We ran r2SCAN ΔSCF on a Zn atom (neighbours O at 1.86, 1.88 and 1.89 Å; nearest metal Ga at 2.94 Å; 3.48 Å from the defect) at interstitial H (charge +1; as a hydroxyl; nearest metals Ga at 2.4 Å, In at 2.7 Å, Ga at 2.8 Å, Zn at 2.9 Å and In at 3.5 Å) in low-density amorphous InGaZnO4 (5.53 g/cm³) (remark: not checked against measurements; a learned potential made the glass; without the cell's charged background, about 0.2 eV higher per unit of positive charge) and found that its Zn 2p core-level binding energy shift relative to the Zn average in the defect-free film is 0.46 eV.